Simulation summary

Crystal	Symmetry	measured	Method	Remark	Result
CaTlInPbBr<sub>6</sub>	R3, rhombohedral	-	SevenNet-0 (machine-learned potential)	-	shear modulus (Hill average) 4.31 GPa; Young's modulus (Hill average) 12.05 GPa; elastic constant C11 32.47 GPa; elastic constant C12 23.24 GPa; elastic constant C13 17.14 GPa; elastic constant C33 16.92 GPa
Pd3Al	I4/mcm	-	EAM (force field)	doubtful	shear modulus (Hill average) 43.32 GPa; Young's modulus (Hill average) 118.8 GPa; elastic constant C11 188.6 GPa; elastic constant C12 135.0 GPa; elastic constant C44 59.75 GPa; Poisson's ratio (Hill average) 0.371
Hf2TaAg	Ama2	-	PET-OMAD-S (machine-learned potential)	-	shear modulus (Hill average) 51.39 GPa; Young's modulus (Hill average) 136.3 GPa; highest zone-centre vibration of the computed cell 202.3 cm⁻¹; energy of mixing from Ta3Ag and Hf3Ag in the Pm-3n structure 15.81 meV/atom; Poisson's ratio (Hill average) 0.327; longitudinal speed of sound in a polycrystal 3.765 km/s
CsMnBr3	P63/mmc	C33 39.3 GPa (single crystal, 298 K, ultrasonic phase comparison)	GGA-PBEsol	not the ground state	shear modulus (Hill average) 6.00 GPa; Young's modulus (Hill average) 15.88 GPa; elastic constant C11 26.95 GPa; elastic constant C12 9.33 GPa; elastic constant C13 5.74 GPa; elastic constant C33 39.78 GPa
Cs4Sn2Br3ClI4	C2/m	-	PET-OMAD-S+D3(BJ) (machine-learned potential)	-	shear modulus (Hill average) 4.73 GPa; Young's modulus (Hill average) 13.00 GPa; highest zone-centre vibration of the computed cell 206.7 cm⁻¹; energy of mixing from Cs2SnCl2I2 and Cs2SnBr2I2 in the I4/mmm structure 0.644 meV/atom; Poisson's ratio (Hill average) 0.373; longitudinal speed of sound in a polycrystal 2.287 km/s
RaS<sub>2</sub>	C2/c, monoclinic	-	GGA-PBEsol	-	shear modulus (Hill average) 10.84 GPa; Young's modulus (Hill average) 29.56 GPa; Poisson's ratio (Hill average) 0.364; longitudinal speed of sound in a polycrystal 3.100 km/s; transverse speed of sound in a polycrystal 1.434 km/s; elastic Debye temperature 154.0 K
Cs<sub>2</sub>TiBr<sub>5</sub>I	I4mm, tetragonal	-	PET-MAD-S 1.6 (machine-learned potential)	-	shear modulus (Hill average) 4.96 GPa; Young's modulus (Hill average) 12.98 GPa; elastic constant C11 19.62 GPa; elastic constant C12 4.69 GPa; elastic constant C13 9.63 GPa; elastic constant C33 14.27 GPa
BaZrN2	I-42d	-	SevenNet-l3i5 (machine-learned potential)	doubtful: it relaxed to a cell whose proportions differ from the given one's by over 8%	shear modulus (Hill average) 22.54 GPa; Young's modulus (Hill average) 61.88 GPa; elastic constant C11 137.9 GPa; elastic constant C12 68.61 GPa; elastic constant C13 77.43 GPa; elastic constant C33 74.04 GPa